DFT results

According to HISS + transition-state theory with a kT/h prefactor, an As(Ga)3 dangling-bond defect near the GaAs(110)/HfO₂ interface (1.2 Å into the GaAs from interface 2, the lower (110) face of GaAs against HfO2, total charge 0, reaction: As-H → bare As + H in a nearby bond) (remark: one path at one site in one model; the bonds that change differ from those named; not checked against measurements) has a decadic logarithm of the forward rate constant in 1/s, corrected for zero-point energy, at 125 °C of -6.7, a decadic logarithm of the forward rate constant in 1/s, corrected for zero-point energy, at 400 °C of 1.5, a log10 of the ZPE-corrected reverse rate constant in s⁻¹ at 125 °C of -6.8 and a log10 of the ZPE-corrected reverse rate constant in s⁻¹ at 400 °C of 1.5.
According to r2SCAN + transition-state theory with a kT/h prefactor, a regular O atom near the interface of Al2O3 on As-terminated In0.5Ga0.5As(001) (1.0 Å into the amorphous Al2O3 from interface 1, the upper As-terminated (001) face of In0.5Ga0.5As against Al2O3, total charge +1, reaction: H in a bond of the channel → H on the interface's O) (remark: one path at one site in one model; not checked against measurements) has a decadic logarithm of the forward rate constant in 1/s, corrected for zero-point energy, at 125 °C of 5.1, a decadic logarithm of the forward rate constant in 1/s, corrected for zero-point energy, at 400 °C of 8.5, a log10 of the ZPE-corrected reverse rate constant in s⁻¹ at 125 °C of 9.8 and a log10 of the ZPE-corrected reverse rate constant in s⁻¹ at 400 °C of 11.3.
At the RPBE + transition-state theory with a kT/h prefactor level, a near-interface Si dangling bond with three O back-bonds at SiO₂/Si(001) (3.1 Å into the amorphous SiO2 from interface 1, total charge 0, reaction: Si• + HF → Si-F + H) (remark: one path at one site in one model; not checked against measurements) shows a decadic logarithm of the forward rate constant in 1/s, corrected for zero-point energy, at 125 °C of 4.9 and a decadic logarithm of the forward rate constant in 1/s, corrected for zero-point energy, at 400 °C of 8.4.
At the HSE06 + transition-state theory with a kT/h prefactor level, an In dangling bond (back-bonded to two P and one O) near the Al₂O₃/In-terminated InP(001) interface (0.4 Å into the InP from interface 2, the lower cation-terminated (001) face of InP against Al2O3, total charge 0, reaction: In• + HCl → In-Cl + H) (remark: one path at one site in one model; the dangling bond's spin starts on another atom; the released atom ends up bonded, not free; may include a change elsewhere in the stack; not checked against measurements) shows a decadic logarithm of the forward rate constant in 1/s, corrected for zero-point energy, at 125 °C of 10.8, a decadic logarithm of the forward rate constant in 1/s, corrected for zero-point energy, at 400 °C of 11.9, a log10 of the ZPE-corrected reverse rate constant in s⁻¹ at 125 °C of -5.9 and a log10 of the ZPE-corrected reverse rate constant in s⁻¹ at 400 °C of 2.0.
At the r2SCAN+rVV10 + transition-state theory with a kT/h prefactor level, V_O near the a-HfO₂/1L-MoS₂ interface (6.1 Å into the amorphous HfO2 from interface 1, total charge +2, reaction: H in the O vacancy + H on a nearby anion → the vacancy + H2) (remark: one path at one site in one model; the reactants have a lower arrangement; not checked against measurements) shows a decadic logarithm of the forward rate constant in 1/s, corrected for zero-point energy, at 125 °C of 10.1 and a decadic logarithm of the forward rate constant in 1/s, corrected for zero-point energy, at 400 °C of 11.5.
According to RPBE + transition-state theory with a kT/h prefactor, a dangling bond of Ge3≡Ge• type near the Ge(001)/GeO₂ interface (1.5 Å into the Ge from interface 2, total charge 0, reaction: Ge-H + H′2 → Ge-H′ + HH′) (remark: one path at one site in one model; not checked against measurements) has a decadic logarithm of the forward rate constant in 1/s, corrected for zero-point energy, at 125 °C of -7.8, a decadic logarithm of the forward rate constant in 1/s, corrected for zero-point energy, at 400 °C of 0.9, a log10 of the ZPE-corrected reverse rate constant in s⁻¹ at 125 °C of -7.6 and a log10 of the ZPE-corrected reverse rate constant in s⁻¹ at 400 °C of 1.0.
At the RPBE + transition-state theory with a kT/h prefactor level, an O vacancy close to the interface of polar 4H-SiC surfaces with nitrided SiO₂ (0.6 Å into the amorphous SiO2 from interface 2, the C face, (000-1), of 4H-SiC against nitrided SiO2, total charge 0, reaction: Si-C + H2 → Si-H + H-C) (remark: one path at one site in one model; may include a change elsewhere in the stack; the reactants have a lower arrangement; not checked against measurements) shows a decadic logarithm of the forward rate constant in 1/s, corrected for zero-point energy, at 125 °C of -12.3 and a decadic logarithm of the forward rate constant in 1/s, corrected for zero-point energy, at 400 °C of -1.8.
At the RPBE + transition-state theory with a kT/h prefactor level, a Si dangling bond (backed by two Si and one Ge, a model of the Pb1 centre) near the interface of SiO₂ on Si₀.₇₅Ge₀.₂₅(001) pseudomorphic to Si (1.0 Å into the Si0.75Ge0.25 from interface 1, total charge 0, reaction: Si-H → H in one of that atom's back bonds) (remark: one path at one site in one model; the same calculation in HSE06 missed its lab check) shows a decadic logarithm of the forward rate constant in 1/s, corrected for zero-point energy, at 125 °C of -9.6 and a decadic logarithm of the forward rate constant in 1/s, corrected for zero-point energy, at 400 °C of -0.2.
According to r2SCAN + transition-state theory with a kT/h prefactor, an unsaturated bond on a Si atom bonded to three N atoms, close to the interface of Si₃N₄ on the polar faces of Al₀.₂₅Ga₀.₇₅N (1.0 Å into the amorphous Si3N4 from interface 2, the N face, (000-1), of Al0.25Ga0.75N against Si3N4, total charge 0, reaction: Si-H + HF → Si-F + H2) (remark: one path at one site in one model; not checked against measurements) has a decadic logarithm of the forward rate constant in 1/s, corrected for zero-point energy, at 125 °C of -9.7, a decadic logarithm of the forward rate constant in 1/s, corrected for zero-point energy, at 400 °C of -0.2, a log10 of the ZPE-corrected reverse rate constant in s⁻¹ at 125 °C of -8.9 and a log10 of the ZPE-corrected reverse rate constant in s⁻¹ at 400 °C of 0.3.
According to r2SCAN+rVV10 + transition-state theory with a kT/h prefactor, a Si dangling bond (backed by two Si and one Ge, a centre of the Pb family) near the interface of SiO2 on Si0.5Ge0.5(001) strained to Si (0.9 Å into the Si0.5Ge0.5 from interface 1, total charge 0, reaction: Si-H + H2O → Si-OH + H2) (remark: one path at one site in one model; the reactants have a lower arrangement; not checked against measurements) has a decadic logarithm of the forward rate constant in 1/s, corrected for zero-point energy, at 125 °C of -2.5 and a decadic logarithm of the forward rate constant in 1/s, corrected for zero-point energy, at 400 °C of 4.0.
According to HISS + transition-state theory with a kT/h prefactor, a Si dangling bond (backed by one Ge, one O and one Si) near the interface of HfO2/SiO2 on Si0.75Ge0.25(001) strained to Si (0.6 Å into the Si0.75Ge0.25 from interface 1, the upper (001) face of Si0.75Ge0.25 against SiO2, total charge 0, reaction: Si-H + H2S → Si-SH + H2) (remark: one path at one site in one model; the molecule starts bonded to another atom; an end point may not be fully relaxed; the reactants have a lower arrangement; not checked against measurements) has a decadic logarithm of the forward rate constant in 1/s, corrected for zero-point energy, at 125 °C of -33.2 and a decadic logarithm of the forward rate constant in 1/s, corrected for zero-point energy, at 400 °C of -14.1.
According to RPBE + transition-state theory with a kT/h prefactor, an unsaturated bond on a Ga atom bonded to three N atoms, close to the interface of SiO₂ on the polar faces of Al₀.₂₅Ga₀.₇₅N (0.6 Å into the Al0.25Ga0.75N from interface 1, the metal face, (0001), of Al0.25Ga0.75N against SiO2, total charge 0, reaction: Ga-H → bare Ga + H on a nearby anion) (remark: one path at one site in one model; no saddle lies above both ends; not checked against measurements) has a decadic logarithm of the forward rate constant in 1/s, corrected for zero-point energy, at 125 °C of -10.8 and a decadic logarithm of the forward rate constant in 1/s, corrected for zero-point energy, at 400 °C of -0.9.
At the r2SCAN+rVV10 + transition-state theory with a kT/h prefactor level, an ordinary Si-N bond near the interface of Si₃N₄ with Si(001) (1.8 Å into the amorphous Si3N4 from interface 1, total charge 0, reaction: among the atoms of Si-N + H2O, a step that breaks Si-N and O-H and forms Si-O and N-H) (remark: one path at one site in one model; a more direct path may be much lower; not checked against measurements) shows a decadic logarithm of the forward rate constant in 1/s, corrected for zero-point energy, at 125 °C of -3.0, a decadic logarithm of the forward rate constant in 1/s, corrected for zero-point energy, at 400 °C of 3.7, a log10 of the ZPE-corrected reverse rate constant in s⁻¹ at 125 °C of -5.2 and a log10 of the ZPE-corrected reverse rate constant in s⁻¹ at 400 °C of 2.4.
According to HISS + transition-state theory with a kT/h prefactor, a near-interface N dangling bond back-bonded to three Ga atoms in Al₂O₃/GaN(0001) (1.0 Å into the GaN from interface 2, the N face, (000-1), of GaN against Al2O3, total charge 0, reaction: N-H + H′2 → N-H′ + HH′) (remark: one path at one site in one model; not checked against measurements) has a decadic logarithm of the forward rate constant in 1/s, corrected for zero-point energy, at 125 °C of -28.7, a decadic logarithm of the forward rate constant in 1/s, corrected for zero-point energy, at 400 °C of -11.4, a log10 of the ZPE-corrected reverse rate constant in s⁻¹ at 125 °C of -28.8 and a log10 of the ZPE-corrected reverse rate constant in s⁻¹ at 400 °C of -11.5.
At the HISS + transition-state theory with a kT/h prefactor level, O vacancy in the vicinity of the a-SiO₂/a-Al₂O₃ interface (0.9 Å into the amorphous SiO2 from interface 1, total charge +1, reaction: Si-H-Si → Si-Si + H on a nearby anion) (remark: one path at one site in one model; not checked against measurements) shows a decadic logarithm of the forward rate constant in 1/s, corrected for zero-point energy, at 125 °C of -3.7, a decadic logarithm of the forward rate constant in 1/s, corrected for zero-point energy, at 400 °C of 3.3, a log10 of the ZPE-corrected reverse rate constant in s⁻¹ at 125 °C of -2.2 and a log10 of the ZPE-corrected reverse rate constant in s⁻¹ at 400 °C of 4.2.
At the HSE06 + transition-state theory with a kT/h prefactor level, a dangling bond of Si3≡Si• type near the Si(001)/HfO₂ interface (0.6 Å into the Si from interface 1, the upper (001) face of Si against HfO2, total charge 0, reaction: Si-H → bare Si + H on a nearby anion) (remark: one path at one site in one model; this method missed its lab check) shows a decadic logarithm of the forward rate constant in 1/s, corrected for zero-point energy, at 125 °C of 1.8 and a decadic logarithm of the forward rate constant in 1/s, corrected for zero-point energy, at 400 °C of 6.5.
According to r2SCAN+rVV10 + transition-state theory with a kT/h prefactor, an O vacancy near the interface of La-doped HfO2/SiO2 on Si(001) (4.8 Å into the amorphous HfO2 from interface 2, the first interface of SiO2 with HfO2, total charge 0, reaction: the O vacancy + H2 → 2 H on its cations) (remark: one path at one site in one model; the reactants have a lower arrangement; not checked against measurements) has a decadic logarithm of the forward rate constant in 1/s, corrected for zero-point energy, at 125 °C of 10.9 and a decadic logarithm of the forward rate constant in 1/s, corrected for zero-point energy, at 400 °C of 11.9.
According to HSE06 + transition-state theory with a kT/h prefactor, a regular Si-O bond near the interface of the (100) face of orthorhombic Hf₀.₅Zr₀.₅O₂ on amorphous SiO₂ (0.1 Å into the amorphous SiO2 from interface 2, total charge 0, reaction: among the atoms of Si-O + H2, a step that breaks Si-O and H-H and forms Zr-O, Si-H and O-H) (remark: one path at one site in one model; a more direct path may be much lower; not checked against measurements) has a decadic logarithm of the forward rate constant in 1/s, corrected for zero-point energy, at 125 °C of -22.9, a decadic logarithm of the forward rate constant in 1/s, corrected for zero-point energy, at 400 °C of -8.1, a log10 of the ZPE-corrected reverse rate constant in s⁻¹ at 125 °C of 3.0 and a log10 of the ZPE-corrected reverse rate constant in s⁻¹ at 400 °C of 7.3.